Simulation summary

Formula  Symmetry  Method  Modulus of rigidity (Hill average) [GPa]  Aggregate Young's modulus Y (VRH) [GPa]  Highest phonon frequency at q = 0 for the cell used in the calculation [cm-1]  Energy relative to the composition-weighted average of Ag2ZnSnS4 and Na2ZnSnS4 in their I-42m forms [meV per atom]  ν_VRH
NaAgZnSnS4  I-4  B3LYP  16.84  44.73  328.5  -3.854  0.328